{"formula": "Mg2Pt4Si", "sg": "P4/mmm", "case": "(113) surface", "xc": "r2SCAN", "vacuum work function [eV]": 4.78}